Computed values

r²SCAN+rVV10 predicts that ordered Ta₀.₅Nb₀.₅S₂ [P-6m2, no. 187] has an electronic DOS at the Fermi energy of 0.42 per eV per atom.

r²SCAN+rVV10 shifted to the HSE06 gap predicts that C₄H₂CoN₂O₅S [P2₁, no. 4] has an energy at which direct absorption first reaches 1 per micrometre of 3.35 eV, a calculated absorption threshold measured from the band-gap energy of 0.04 eV, an energy at which direct absorption first reaches 10 per micrometre of 3.49 eV, an α_direct at λ = 589 nm of 0.00 per μm and an ideal solar conversion efficiency of a 0.5 micron thick PV cell without phonon-assisted absorption of 1.9 %.

r²SCAN+rVV10 shifted to the HSE06 gap gives C₇H₈CuIN₂O₂ [P-1, no. 2] a refractive index in the long-wavelength limit of 1.91, an optical permittivity ε_opt of 3.64, a refractive index at 589 nm of 2.01, a double refraction at long wavelengths of 0.308, a birefringence (λ = 589 nm) of 0.400 and an energy at which direct absorption first reaches 1 per micrometre of 2.55 eV.

r²SCAN+U+rVV10 gives InCrF₆ [C2/m, no. 12] a single-crystal elastic constant C44 of 12.1 GPa, a single-crystal elastic constant C55 of 114 GPa, a single-crystal elastic constant C66 of 10.7 GPa, a single-crystal elastic constant C15 of -36.7 GPa, a single-crystal elastic constant C25 of 16.5 GPa and a single-crystal elastic constant C35 of -0.6 GPa.